Relaxed structures from a DFT study of Be on In's site at the P core of the Lomer edge dislocation in InP (F-43m)

They can include metastable forms and reference structures, such as a clean host or a free molecule. Learned potentials proposed many of the starting structures, and made any amorphous part.

The defect in the dipole's cell (BeIn279P280, charge +1), relaxed in r2SCAN:
560
Lattice="20.6708 -20.9767 -2.0937 20.6722 20.9767 2.0832 0 0 16.707" pbc="T T T"
In 20.692 -18.758 -0.005
P 22.854 -17.252 -0.006
P 18.719 -17.208 -0.006
In 21.26 -12.769 -0.006
In 25.397 -12.794 -0.008
In 17.206 -12.654 -0.002
In 13.111 -12.487 -0.022
P 23.346 -11.257 -0.007
P 27.552 -11.336 -0.007
P 19.276 -11.2 -0.004
P 11.016 -11.11 -0.004
P 15.214 -11.125 -0.007
In 8.939 -6.95 0.008
In 13.102 -6.949 0.007
In 17.197 -6.843 -0.001
In 21.209 -6.742 -0.004
In 25.369 -6.721 -0.007
In 29.585 -6.634 -0.007
In 33.797 -6.636 -0.009
P 11.02 -5.573 0.027
P 6.934 -5.445 0.014
P 15.107 -5.444 0.013
P 19.125 -5.232 -0.001
P 23.238 -5.223 -0.004
P 27.421 -5.158 -0.01
P 35.969 -5.168 -0.009
P 31.691 -5.047 -0.008
In 1.549 -0.762 0.003
In 5.701 -0.839 0.012
In 16.341 -0.838 0.009
In 20.491 -0.76 -0.003
In 24.698 -0.726 -0.008
In 38.676 -0.729 -0.01
In 34.361 -0.619 -0.02
In 29.025 -0.538 -0.035
In 9.656 -1.165 0.066
In 12.386 -1.164 0.064
P 29.382 -2.064 2.05
In 29.915 2.748 1.981
In 33.441 2.757 2.049
P 20.226 -20.205 2.083
In 23.119 -15.775 2.082
In 18.998 -15.744 2.082
P 25.277 -14.303 2.082
P 21.105 -14.244 2.083
P 17.109 -14.089 2.084
In 19.296 -9.757 2.085
In 23.369 -9.753 2.082
In 27.55 -9.782 2.081
In 11.02 -9.715 2.085
In 15.216 -9.721 2.081
P 8.917 -8.345 2.094
P 13.121 -8.344 2.093
P 17.261 -8.264 2.084
P 21.312 -8.22 2.084
P 25.453 -8.245 2.081
P 29.621 -8.194 2.081
In 11.02 -4.136 2.097
In 7.049 -4.015 2.095
In 14.992 -4.012 2.094
In 18.911 -3.767 2.087
In 23.03 -3.735 2.083
In 27.289 -3.625 2.067
In 36.111 -3.649 2.076
In 31.682 -3.485 2.077
P 9.071 -2.586 2.092
P 12.969 -2.585 2.092
P 5.247 -2.278 2.092
P 16.796 -2.277 2.089
P 20.886 -2.219 2.083
P 25.052 -2.201 2.08
P 38.336 -2.205 2.079
P 34.013 -2.102 2.073
In 8.505 2.037 2.1
In 13.54 2.036 2.099
In 4.204 2.195 2.091
In 17.84 2.195 2.088
In 22.022 2.219 2.084
In 26.118 2.253 2.075
In 37.267 2.252 2.075
P 11.022 3.224 2.088
P 6.457 3.624 2.087
P 15.587 3.623 2.086
P 19.86 3.724 2.084
P 23.992 3.768 2.082
P 27.815 4.076 2.065
P 35.558 4.066 2.074
P 31.679 4.481 2.064
In 8.944 8.031 2.088
In 13.103 8.03 2.087
In 17.324 8.179 2.082
In 21.465 8.201 2.08
In 25.534 8.283 2.055
In 29.584 8.498 2.068
P 11.024 9.62 2.086
P 15.167 9.637 2.084
P 19.377 9.713 2.082
P 23.462 9.753 2.072
P 27.488 9.861 2.081
In 25.517 14.132 2.083
In 17.352 14.246 2.084
In 21.509 14.227 2.083
P 23.589 15.745 2.085
P 19.48 15.75 2.084
P 30.57 1.403 4.131
In 20.696 -18.759 4.17
P 22.856 -17.251 4.171
P 18.724 -17.208 4.172
In 21.262 -12.768 4.172
In 25.398 -12.793 4.171
In 17.205 -12.66 4.173
In 13.127 -12.467 4.174
P 23.347 -11.256 4.173
P 27.552 -11.335 4.17
P 19.276 -11.204 4.173
P 11.019 -11.109 4.174
P 15.228 -11.113 4.173
In 8.945 -6.934 4.175
In 13.096 -6.932 4.174
In 17.188 -6.842 4.173
In 21.209 -6.741 4.171
In 25.371 -6.717 4.167
In 29.585 -6.633 4.168
In 33.8 -6.637 4.167
P 11.02 -5.552 4.174
P 6.933 -5.44 4.175
P 15.107 -5.439 4.173
P 19.123 -5.235 4.172
P 23.239 -5.222 4.171
P 35.97 -5.166 4.166
P 27.425 -5.15 4.16
P 31.693 -5.046 4.165
In 9.652 -1.216 4.173
In 12.392 -1.216 4.174
In 1.558 -0.763 4.176
In 5.715 -0.835 4.175
In 16.329 -0.835 4.173
In 20.488 -0.763 4.171
In 24.7 -0.729 4.168
In 38.69 -0.732 4.166
In 28.986 -0.631 4.163
In 34.4 -0.637 4.164
P 7.936 0.622 4.174
P 14.107 0.621 4.174
P 3.749 0.744 4.176
P 18.295 0.744 4.172
P 22.489 0.771 4.171
P 26.706 0.833 4.169
P 36.681 0.83 4.166
P 32.802 1.389 4.157
In 11.022 4.831 4.174
In 6.653 5.123 4.175
In 15.392 5.122 4.173
In 19.597 5.2 4.172
In 23.718 5.229 4.169
In 27.702 5.49 4.157
In 35.679 5.495 4.163
In 31.685 5.809 4.16
P 8.919 6.458 4.175
P 13.125 6.458 4.174
P 17.438 6.672 4.173
P 21.61 6.73 4.171
P 25.604 6.887 4.168
P 29.586 7.13 4.169
P 33.79 7.126 4.166
In 11.022 11.187 4.174
In 15.167 11.191 4.172
In 19.352 11.216 4.171
In 23.427 11.202 4.161
In 27.491 11.258 4.168
P 17.267 12.725 4.172
P 21.411 12.745 4.168
P 25.448 12.716 4.17
P 13.095 12.781 4.173
In 19.691 17.237 4.173
In 23.805 17.208 4.174
P 21.83 18.757 4.172
In 8.505 2.036 6.249
In 13.54 2.036 6.248
P 20.225 -20.204 6.259
In 23.119 -15.774 6.258
In 18.998 -15.744 6.261
P 25.281 -14.307 6.261
P 21.106 -14.244 6.26
P 17.109 -14.089 6.262
In 19.297 -9.757 6.26
In 27.551 -9.78 6.258
In 31.693 -9.787 6.256
In 11.02 -9.715 6.263
In 15.216 -9.721 6.266
In 23.372 -9.749 6.26
P 8.918 -8.345 6.256
P 13.122 -8.343 6.255
P 17.262 -8.264 6.261
P 21.312 -8.219 6.259
P 25.456 -8.238 6.259
P 29.622 -8.191 6.258
In 11.021 -4.136 6.251
In 7.05 -4.014 6.254
In 14.994 -4.014 6.253
In 18.91 -3.768 6.257
In 23.028 -3.734 6.259
In 36.115 -3.653 6.256
In 27.275 -3.647 6.258
In 31.69 -3.499 6.257
P 9.073 -2.586 6.254
P 12.97 -2.587 6.255
P 5.248 -2.278 6.259
P 16.795 -2.278 6.256
P 20.884 -2.22 6.259
P 25.051 -2.201 6.259
P 38.339 -2.206 6.255
P 29.372 -2.1 6.258
P 34.018 -2.106 6.256
In 4.206 2.194 6.26
In 17.839 2.194 6.257
In 22.02 2.217 6.259
In 26.112 2.249 6.259
In 37.275 2.251 6.255
In 29.916 2.752 6.257
In 33.46 2.754 6.257
P 11.021 3.224 6.26
P 6.458 3.623 6.263
P 15.586 3.623 6.261
P 19.859 3.724 6.261
P 23.991 3.768 6.26
P 27.812 4.072 6.258
P 35.569 4.069 6.257
P 31.689 4.471 6.257
In 8.943 8.032 6.261
In 13.1 8.031 6.26
In 17.318 8.181 6.262
In 21.456 8.203 6.26
In 25.507 8.313 6.259
In 29.581 8.512 6.258
P 11.022 9.621 6.263
P 15.163 9.64 6.262
P 19.37 9.716 6.262
P 23.439 9.771 6.259
P 27.481 9.866 6.259
In 25.522 14.135 6.259
In 17.353 14.247 6.26
In 21.513 14.222 6.26
P 19.483 15.747 6.26
P 23.589 15.743 6.259
In 20.693 -18.758 8.348
P 22.856 -17.251 8.347
P 18.72 -17.208 8.35
In 21.261 -12.768 8.349
In 25.398 -12.793 8.347
In 17.206 -12.654 8.348
P 23.347 -11.256 8.347
P 27.553 -11.336 8.346
P 19.277 -11.2 8.349
In 8.94 -6.95 8.341
In 13.102 -6.949 8.34
In 17.198 -6.843 8.347
In 21.21 -6.742 8.347
In 29.585 -6.633 8.347
In 33.799 -6.636 8.347
P 11.021 -5.573 8.322
P 6.936 -5.444 8.336
P 15.108 -5.445 8.335
P 19.126 -5.231 8.346
P 23.239 -5.222 8.347
P 35.969 -5.165 8.347
In 9.656 -1.167 8.283
In 12.387 -1.168 8.283
In 1.555 -0.763 8.35
In 5.703 -0.84 8.338
In 16.341 -0.839 8.336
In 20.49 -0.764 8.346
In 24.7 -0.73 8.35
In 38.69 -0.733 8.343
In 34.4 -0.637 8.349
P 7.92 0.632 8.341
P 14.123 0.632 8.34
P 18.297 0.746 8.347
P 22.489 0.772 8.348
P 26.705 0.833 8.349
P 36.682 0.831 8.344
In 11.022 4.84 8.335
In 15.388 5.118 8.35
In 19.597 5.202 8.348
P 13.125 6.46 8.349
P 21.61 6.73 8.349
P 25.604 6.887 8.35
P 29.586 7.13 8.347
P 33.79 7.126 8.348
In 27.491 11.258 8.349
P 25.448 12.716 8.348
In 19.693 17.236 8.347
In 23.806 17.208 8.345
P 21.832 18.757 8.347
In 13.112 -12.486 8.37
P 11.016 -11.11 8.352
P 15.214 -11.125 8.353
In 25.372 -6.717 8.351
P 27.425 -5.15 8.357
P 31.693 -5.046 8.35
In 28.986 -0.631 8.353
P 3.746 0.746 8.351
P 30.57 1.403 8.384
P 32.802 1.389 8.357
In 6.657 5.118 8.351
In 23.718 5.229 8.35
In 27.702 5.49 8.358
In 35.679 5.495 8.35
In 31.685 5.809 8.355
P 8.919 6.46 8.35
P 17.434 6.669 8.351
In 15.166 11.192 8.351
In 19.352 11.217 8.351
In 23.427 11.202 8.357
P 17.267 12.727 8.35
P 21.412 12.746 8.352
P 13.095 12.784 8.351
P 9.114 -2.641 10.338
P 12.929 -2.641 10.338
P 20.214 -20.201 10.437
In 23.12 -15.775 10.437
In 18.996 -15.744 10.439
P 25.282 -14.307 10.435
P 21.106 -14.246 10.437
P 17.114 -14.081 10.437
In 19.298 -9.756 10.438
In 23.37 -9.752 10.436
In 27.552 -9.783 10.435
In 11.02 -9.715 10.44
In 15.224 -9.718 10.434
P 8.917 -8.343 10.432
P 13.124 -8.344 10.431
P 17.264 -8.257 10.438
P 21.313 -8.219 10.436
P 25.454 -8.245 10.436
P 29.622 -8.194 10.435
In 11.022 -4.25 10.44
In 7.023 -4.046 10.423
In 15.021 -4.046 10.423
In 18.914 -3.772 10.435
In 23.03 -3.737 10.435
In 27.288 -3.625 10.45
In 36.111 -3.649 10.437
In 31.682 -3.486 10.438
P 5.256 -2.277 10.434
P 16.788 -2.277 10.432
P 20.883 -2.219 10.436
P 25.05 -2.201 10.438
P 38.337 -2.204 10.433
P 34.014 -2.102 10.44
In 8.53 2.038 10.402
In 13.514 2.039 10.4
In 4.21 2.201 10.428
In 17.834 2.201 10.424
In 22.02 2.219 10.435
In 26.117 2.253 10.444
In 37.267 2.252 10.436
P 11.022 3.238 10.431
P 6.473 3.616 10.444
P 15.571 3.616 10.442
P 19.857 3.726 10.436
P 23.991 3.768 10.438
P 35.559 4.066 10.439
In 8.946 8.033 10.438
In 13.101 8.031 10.438
In 17.323 8.18 10.44
In 21.465 8.201 10.441
In 29.584 8.498 10.448
P 11.024 9.622 10.439
P 15.166 9.638 10.439
P 19.377 9.714 10.439
P 23.461 9.753 10.446
P 27.488 9.861 10.437
In 25.518 14.133 10.435
In 17.352 14.248 10.439
In 21.51 14.228 10.437
P 23.59 15.746 10.434
P 19.48 15.751 10.437
P 29.382 -2.064 10.467
In 29.914 2.749 10.534
In 33.441 2.757 10.466
P 27.814 4.077 10.451
P 31.679 4.481 10.451
In 25.534 8.283 10.463
In 20.685 -18.757 12.528
P 22.852 -17.251 12.525
P 18.708 -17.209 12.525
In 21.262 -12.769 12.525
In 25.399 -12.793 12.524
In 17.208 -12.654 12.526
In 13.13 -12.466 12.527
P 23.348 -11.257 12.524
P 27.554 -11.337 12.523
P 19.279 -11.201 12.526
P 11.021 -11.105 12.528
P 15.228 -11.108 12.527
In 8.921 -6.969 12.528
In 13.121 -6.969 12.527
In 17.195 -6.84 12.527
In 21.209 -6.743 12.525
In 25.369 -6.721 12.524
In 29.585 -6.634 12.523
In 33.797 -6.636 12.523
P 11.021 -5.609 12.528
P 6.941 -5.433 12.529
P 15.101 -5.434 12.528
P 19.123 -5.23 12.526
P 23.237 -5.223 12.524
P 27.421 -5.158 12.527
P 35.969 -5.168 12.522
P 31.691 -5.047 12.523
In 9.091 -1.526 12.529
In 12.949 -1.524 12.528
In 1.536 -0.768 12.531
In 5.633 -0.837 12.53
In 16.41 -0.836 12.528
In 20.505 -0.766 12.528
In 24.701 -0.726 12.528
In 38.674 -0.729 12.522
In 34.36 -0.619 12.534
P 7.947 0.658 12.529
P 14.096 0.658 12.527
P 3.721 0.772 12.53
P 18.321 0.772 12.525
P 22.494 0.775 12.523
P 26.696 0.829 12.523
P 36.662 0.831 12.521
In 11.024 4.839 12.528
In 6.66 5.122 12.529
In 15.391 5.121 12.528
In 19.608 5.199 12.529
In 23.741 5.229 12.533
In 35.686 5.506 12.522
P 8.922 6.461 12.528
P 13.127 6.46 12.527
P 17.442 6.666 12.527
P 21.625 6.725 12.527
P 25.664 6.841 12.547
P 29.593 7.115 12.53
P 33.767 7.101 12.541
In 11.023 11.188 12.528
In 15.167 11.191 12.527
In 19.353 11.217 12.527
In 23.426 11.208 12.527
In 27.49 11.257 12.523
P 17.268 12.725 12.527
P 25.451 12.72 12.525
P 13.096 12.782 12.528
P 21.41 12.75 12.525
In 19.69 17.237 12.526
In 23.803 17.204 12.522
P 21.833 18.758 12.522
In 29.026 -0.538 12.551
P 32.748 1.398 12.556
In 27.762 5.404 12.622
In 31.673 5.754 12.597
P 30.516 1.552 12.747
P 20.218 -20.205 14.614
In 23.118 -15.774 14.614
In 18.995 -15.744 14.612
P 25.28 -14.307 14.61
P 21.105 -14.245 14.613
P 17.113 -14.081 14.616
In 19.297 -9.756 14.614
In 23.37 -9.753 14.612
In 27.551 -9.782 14.612
In 11.02 -9.715 14.616
In 15.223 -9.718 14.62
P 8.917 -8.343 14.625
P 13.124 -8.344 14.624
P 17.264 -8.257 14.615
P 21.312 -8.219 14.614
P 25.453 -8.245 14.612
P 29.622 -8.194 14.611
In 11.021 -4.249 14.616
In 7.022 -4.047 14.634
In 15.02 -4.046 14.632
In 18.913 -3.773 14.618
In 23.029 -3.737 14.614
In 36.109 -3.651 14.61
In 27.284 -3.631 14.612
In 31.669 -3.489 14.611
P 5.254 -2.277 14.625
P 16.787 -2.277 14.622
P 20.882 -2.22 14.617
P 25.048 -2.203 14.613
P 38.334 -2.205 14.609
P 29.37 -2.081 14.612
P 34.006 -2.113 14.61
In 4.207 2.201 14.631
In 17.855 2.204 14.627
In 22.072 2.225 14.616
In 26.234 2.294 14.613
In 37.246 2.256 14.61
Be 30.038 2.795 14.611
In 33.425 2.797 14.611
P 11.025 3.238 14.624
P 6.471 3.615 14.613
P 15.583 3.615 14.611
P 19.888 3.722 14.615
P 24.06 3.764 14.613
P 28.15 3.877 14.611
P 35.55 4.084 14.61
P 31.488 4.313 14.611
In 8.947 8.032 14.618
In 13.102 8.031 14.618
In 17.324 8.179 14.615
In 21.464 8.2 14.614
In 25.521 8.297 14.612
In 29.586 8.505 14.612
P 11.024 9.621 14.616
P 15.166 9.637 14.615
P 19.377 9.713 14.614
P 23.453 9.761 14.612
P 27.487 9.866 14.612
In 25.52 14.137 14.612
In 17.353 14.247 14.615
In 21.511 14.227 14.614
P 23.591 15.748 14.613
P 19.481 15.751 14.614
P 9.113 -2.641 14.719
P 12.928 -2.641 14.718
In 8.53 2.039 14.655
In 13.523 2.04 14.654
P 30.516 1.552 16.475
In 27.762 5.404 16.601
In 31.673 5.754 16.625
P 7.919 0.633 16.715
P 14.124 0.632 16.715
P 3.743 0.746 16.709
P 18.298 0.746 16.705
P 22.49 0.772 16.704
P 26.695 0.828 16.702
P 36.663 0.83 16.697
P 32.749 1.397 16.666
In 11.024 4.84 16.72
In 6.657 5.119 16.706
In 15.394 5.118 16.703
In 19.61 5.199 16.701
In 23.742 5.229 16.694
In 35.685 5.506 16.699
P 8.92 6.46 16.706
P 13.129 6.459 16.705
P 17.444 6.666 16.7
P 21.626 6.725 16.7
P 25.664 6.842 16.677
P 29.593 7.115 16.693
P 33.766 7.101 16.68
In 11.022 11.187 16.705
In 15.167 11.191 16.704
In 19.353 11.216 16.702
In 23.426 11.208 16.699
In 27.49 11.257 16.701
P 17.268 12.725 16.703
P 21.41 12.75 16.702
P 25.45 12.72 16.7
P 13.095 12.781 16.704
In 19.688 17.237 16.703
In 23.802 17.204 16.705
P 21.832 18.758 16.704
